Computed values

Task: estimate the MACE-MPA-0 (machine-learned potential) result for Sr3Ti2RuO9 in P-3m1.
Answer: bulk modulus 166 GPa

Q: What does DFT-PBE give for Nb2TiC3 in C2/m?
A: The cell length a is 5.431 angstrom, the lattice parameter b is 9.414 angstrom and the c-axis length is 3.138 angstrom.

Task: estimate the DFT (LDA) result for the (111) surface of Ni in Fm-3m (6.1 Å film).
Answer: total magnetic moment per atom 0.66 μ_B/atom

Task: estimate the RPBE+D3 result for Ga4SbAs3 in P3m1.
Answer: calculated energy gap between occupied and unoccupied states 0.000 eV